## pristine Cu₂O (111) facet, surface Cu atom (bonded to O, and to C of the adsorbate; 0.6 Å below the adsorbate-free surface's top heavy atom) beside reacted Hf(MeCp)2Me(OMe) (split into C13H17HfO (on O) and CH3 (on Cu)), adsorbed at an areal density of 0.81/nm²
HSE06 ΔSCF on r²SCAN+rVV10 geometries results
remark: its lab check passed, but had no case like this; another termination may be more stable; the surface is metastable, as it has a lower form; includes a rearrangement of the slab; other products may be lower; less sure for a transition metal in a compound
core-level Cu 2p3/2 binding-energy shift (relative to the substrate's own line): -0.04 eV